According to RPBE on r2SCAN+rVV10 geometries, a shorted MIM capacitor with a wurtzite Al$_{0.67}$Sc$_{0.33}$N(0001) dielectric and Al(001) electrodes (single-domain film of 8 cation layers, minority cations ordered in zigzag chains, sharp interfaces, fcc Al electrodes strained to the film lattice) (remark: not checked against measurements; an electrode reconstructed) has a normal component of the electric field within the film (negative if directed against the polarisation) of 3.3 MV/cm. At the GGA-PBEsol level, the band of the Si-N stretch of NH bonded to Hf and Si (mixed with the motion of the slab's own bonds; one mode per cell) at the reacting site after the step N-H* + HfCp(NMe2)3 → N-Hf(C5H5)(NMe2)2* + HNMe2 on β-Si$_{3}$N$_{4}$(0001) with 6.0 NH$_{2}$/nm² and 6.0 NH/nm² (1.5 nm² per periodic cell) (remark: the product may have lower forms) shows an average interatomic distance in the bonds that stretch of 1.736 Å. At the transition-state theory on rev-vdW-DF2//r2SCAN+rVV10 level, bis(cyclopentadienyl)ruthenium adsorbed on NH$_{2}$/NH$_{3}$-terminated AlN(0001), with NH$_{2}$ on 3/4 and NH$_{3}$ on 1/4 of the topmost Al atoms (in-plane cell area 1.00 nm²) (remark: not checked against measurements; the polar slab has an unscreened field) shows an Arrhenius E$_{des}$ for intact molecular desorption at 250 °C of 0.35 eV, a log10[k$_{des}$,mol (s⁻¹)] at 150 °C of 12.0 and a log10[k$_{des}$,mol (s⁻¹)] at 250 °C of 12.8. At the r²SCAN level, a Zn atom (bonded to 3 O and 1 H; to 4 O without the defect; 1.93 Å from the defect) at an O vacancy holding one H (charge -1; as H on metal; the missing O was bonded to 2 In, 1 Ga and 1 Zn; nearest metals In at 2.0 Å, Zn at 2.0 Å, Ga at 2.5 Å, In at 2.6 Å and Zn at 3.1 Å) in amorphous In-Ga-Zn oxide (In:Ga:Zn = 1:3:6) (remark: not checked against measurements; a learned potential made the glass; the structure isn't a minimum in HSE06; metals trap two of the electrons, and in HSE06 such forms are almost never as stable as charge +1; includes a lasting rearrangement of the glass; without the cell's charged background, about 0.2 eV higher per unit of positive charge; with the core hole its sign may differ) shows a Zn 1s BE shift (initial state only) vs. mean Zn BE of the defect-free film of 0.28 eV and a Zn 1s BE shift (initial state only, same atom, defective minus pristine) of 0.59 eV. At the ωB97X-D3(BJ) level, gaseous PbI2⁺ (doublet, rearranged, cation of: lead diiodide) shows a harmonic frequency 1 of 3 (lowest to highest) of 112 cm-1, a harmonic frequency 2 of 3 (lowest to highest) of 140 cm-1 and a harmonic frequency 3 of 3 (lowest to highest) of 196 cm-1. According to ωB97X-D3(BJ), gaseous Mn(CO)⁺ (septet, cation of: carbonylmanganese) has a net atomic charge of manganese in the Hirshfeld scheme of 0.78 e, a Hirshfeld charge on the CO ligand of 0.22 e, a Hirshfeld spin population on the Mn atom of 5.90 and a Hirshfeld spin population of the CO ligand of 0.10. At the scalar-relativistic LDA level, a free pair of neutral gallium and molybdenum atoms (lowest potential curve found, separated-atom asymptote set to zero) (remark: not checked against measurements) shows a pair interaction energy at an interatomic distance of 1.3 Å of 36.67 eV, a pair interaction energy at an interatomic distance of 1.4 Å of 23.00 eV, a pair interaction energy at an interatomic distance of 1.5 Å of 14.11 eV, a pair interaction energy at an interatomic distance of 1.6 Å of 8.308 eV, a pair interaction energy at an interatomic distance of 1.8 Å of 2.137 eV and a pair interaction energy at an interatomic distance of 2 Å of -0.384 eV. At the r2SCAN+rVV10 level, polar orthorhombic (Pca21) ZrO2 with Ga on 6.25% of the cation sites and compensating vacancies on 1.56% of the O sites ((001) film at -3% biaxial strain, one quasi-random Zr30Ga2O63 cell, single domain, axis 1 the long one and 3 along the polarization as counted from fluorite) (remark: not checked against measurements) shows a piezoelectric modulus e$_{31}$ of 0.23 C m⁻², a piezoelectric modulus e$_{32}$ of -2.20 C m⁻², a piezoelectric modulus e$_{15}$ of 0.15 C m⁻² and a piezoelectric modulus e$_{24}$ of 1.09 C m⁻². At the transition-state theory on optB88-vdW//r2SCAN+rVV10 level, the reaction Ru(tmm)(CO)3 → C7H5O3Ru* + H* (by C-H scission; Ru(tmm)(CO)3 = tricarbonyl(trimethylenemethane)ruthenium) at a full inhibitor layer of aniline (bound by aniline → C6H6N* + ½ H2; 2.0 per nm²) on W(110) (clean surface) (at a gas pressure of 10 Pa, in a 1.48 nm² simulation cell) (remark: not checked against measurements; with estimated vibrations) shows an Arrhenius activation energy at 250 °C, relative to the adsorbed state of 3.45 eV, a lg(k/s⁻¹) for the reaction starting from the adsorbed state, 250 °C of -20.1 and a log10 of the reaction probability per surface collision at 250 °C of 0.0. According to transition-state theory on rev-vdW-DF2//r2SCAN+rVV10, the reaction O-H* + Si2H6 → O-SiH3* + SiH4 on a-Si$_{2}$N$_{2}$O with NH$_{2}$, OH and NH surface densities of 1.7, 3.4 and 3.4 nm⁻² (at a gas pressure of 10 Pa, in a 1.18 nm² simulation cell) (remark: this method missed its lab check on sticking probabilities; its edge-sharing tetrahedra may be unusually reactive; one patch of a glass that a learned potential made; the slab has a lower form; with estimated vibrations) has a log₁₀ of the net reaction rate per surface site (s⁻¹) at 150 °C, side reactions ignored of -14.3, a log₁₀ of the net reaction rate per surface site (s⁻¹) at 250 °C, side reactions ignored of -11.5, a log₁₀ of the net reaction rate per surface site (s⁻¹) at 350 °C, side reactions ignored of -9.7 and a log₁₀ of the net reaction rate per surface site (s⁻¹) at 450 °C, side reactions ignored of -8.3. At the r²SCAN level, an O atom (bonded to 3 In and 1 Zn; 3.84 Å from the defect) at an O vacancy (charge +2; the missing O was bonded to 4 In; nearest metals In at 1.7 Å, In at 2.1 Å, In at 2.3 Å, In at 2.5 Å and Zn at 3.2 Å) in amorphous In-Ga-Zn oxide (In:Ga:Zn = 5:1:6) (remark: such values missed their lab check; a learned potential made the glass; includes a lasting rearrangement of the glass) shows a ¹⁷O quadrupole coupling constant (C_Q) of 2.48 MHz and a quadrupolar asymmetry parameter η$_{Q}$ of 0.46. At the r2SCAN+rVV10 level, the etch step CH3F(g) → CH3 (on 1 O) + F (on 2 Zn) (CH3F breaking its C-F bond) on clean wurtzite ZnO(10$\bar{1}$0) surface (A$_{cell}$ = 1.34 nm²) (remark: not checked against measurements) shows an energy barrier from the adsorbed reactants to the transition state of 1.80 eV, a transition-state energy minus the sum of the isolated reactant energies of 1.18 eV and a reverse barrier of 2.77 eV. At the PBEsol + Boltzmann transport with a constant relaxation time level, Ni2Zn3Ge (space group Fd-3m) (r2SCAN structure) (remark: the same calculation in r2SCAN missed its lab check on Hall coefficients for a constant mean free path) shows an ordinary R$_{H}$ at 295 K (low-field limit, negative if electron-like) of 2.29 ×10⁻¹⁰ m³/C. According to HSE06 on r2SCAN geometries, an O atom (neighbours Ga at 1.88 Å (which has 4 O), In at 2.05 Å (5 O), In at 2.18 Å (4 O); 2.8 Å from the defect) at an O vacancy (charge +1; the missing O was bonded to 3 In and 1 Zn; nearest metals Zn at 1.9 Å, In at 2.1 Å, In at 2.4 Å, In at 2.7 Å and Zn at 3.6 Å) in amorphous oxide with a metal composition of In:Ga:Zn = 1:1:2 (remark: not checked against measurements; a learned potential made the glass; it may ionize in a larger cell; this form is never the stable one in HSE06) has an A$_{iso}$(¹⁷O) of -134 MHz, a principal ¹⁷O HFCC (smallest in magnitude) of -124 MHz, an intermediate-magnitude principal component of the oxygen-17 hyperfine interaction of -124 MHz and an oxygen-17 principal hyperfine parameter A of largest magnitude of -156 MHz. According to HSE06 ΔSCF on r2SCAN+rVV10 geometries, an O atom (in OH; bonded to H, and to Zr of the surface; accepting an H bond from O) of reacted H2O (split into OH (on Zr) and H (on O)) on bare m-ZrO$_{2}$($\bar{1}$11) surface (surface concentration Γ = 0.75 nm⁻²) (remark: its lab check passed, but had no case like this; other products may be lower) has an O 1s core-level binding energy (CLBE, from the surface's pre-adsorption vacuum level, aligned to one measured peak) of 535.84 eV and an O 1s relative binding energy (substrate line set to zero) of 0.66 eV. According to r2SCAN+rVV10, bare HfO$_{2}$(001) (monoclinic, rearranged, 0.9 O replaced per nm², 2 Br added per O removed) (1.05 nm² slab cell) has a back bonds broken per computational cell of 0.0.